[r2SCAN+rVV10] clean Mo(110), tricarbonyl(cycloheptatriene)molybdenum adsorbed on a full inhibitor layer of trimethoxy(propyl)silane (bound by Si(nPr)(OMe)3 → SiC5H13O2* + CH2O* + ½ H2; 2.0 per nm²), less one molecule per cell,, 1.54 nm² supercell (remark: a structure isn't fully relaxed): d(C_ads–Mo_surf), shortest = 2.26 Å, vertical position of the precursor's Mo atom relative to the topmost non-hydrogen atom of the unperturbed layer, positive above = -1.1 Å, Bader charge of the adsorbate = -1.66 e